Formula, Symmetry, Method, Heat of formation [eV atom⁻¹], experimental value
Ag2Gd, I4/mmm, BEEF-vdW, -0.28, -
Heusler Ni2NbGa, Fm-3m, BEEF-vdW, -0.33, -
Ta2Rb3AsS11, Cc, r2SCAN, -1.00, -
CaF2 (calcium difluoride), Fm-3m, HSE06, -4.08, formation enthalpy = -1226 kJ/mol (298.15 K)